Computed values

We ran band alignment in G0W0 (on r²SCAN's bands) on a (11-20)-oriented β-AgI surface [P6₃mc] and found that its G0W0 ionization potential is 6.99 eV and its depth of the G0W0 conduction band minimum below the vacuum level at the most stable surface is 4.18 eV.
We ran HSE (33% exact exchange) defect and phase energies in mass action on GaAs:Zn ([Zn] = 10^19.12 cm⁻³, growth temperature 1000 °C, anion share 0.45) (remark: in holes, at the solubility limit) and found that its base-10 logarithm of the doping limit per cm³ is 20.19.
We ran VASP (PBE+U) on Ag(100)|MgO|MgO|NiO at +1.5% strain and found that its work function W is 3.71 eV, its ordering energy is 42.3 meV and its W_sep is 0.410 J m⁻².
When C₅LuU₂Zr₂ [R-3m] is calculated with r2SCAN meta-GGA, the heat of formation is -0.64 eV atom⁻¹.
We ran r²SCAN+rVV10 on a (110)-oriented BiNbRu surface [F-43m] and found that its valence band maximum below the vacuum level is 4.19 eV.
We ran r²SCAN+rVV10 on CsScTe₂ [P6₃/mmc] and found that its calculated bandgap energy is 1.12 eV.
We ran our DFT code (PBEsol) on AlN: AlN with 1 C, 2 Sc and 1 H added, and 2 Al and 1 N removed, in charge state +1, structure 0302db and found that its energy referenced to the starting point is -0.86 eV.
We ran RPBE on a (101)-oriented CoScSn surface [Pnma] and found that its ΔE_N (RPBE) is -0.80 eV.
We ran r2SCAN meta-GGA on IrMgRhSi₂ [P4/nmm] and found that its heat of formation is -0.72 eV atom⁻¹.
We ran r2SCAN meta-GGA on AuInO2 [P63/mmc] and found that its volume is 14.8 Å^3/atom.
We ran vdW-DF-cx on CdF₂I₂K₂ [I4/mmm] and found that its mass density is 4.30 g/cm³ and its decomposition energy (negative if stable) is -1 meV per atom.
We ran r²SCAN+rVV10 on the (001) surface of ThP2 [P21/m] and found that its γ_surf is 1.02 J m⁻².